Rh4 cluster on defective freestanding 1L-MoS2, with 1 of every 16 top-face S atoms missing, before reaction with the surface; r²SCAN+rVV10 (remark: this method missed its lab check; rests on an intact structure that is metastable against reacting with the surface); energy of the heaped or upright form less the flat-lying form 0.15 eV
diamond cubic Si [Fd-3m], Cr on Si's site, net spin 2 μB at charge 0 and 3 μB at charge -1; HISS (remark: may be a broken-symmetry spin state; from an extrapolated curve; such barriers missed their lab check, and real ones can be far lower); classical barrier for electron capture at charge state 0 (configuration-coordinate diagram) 0.11 eV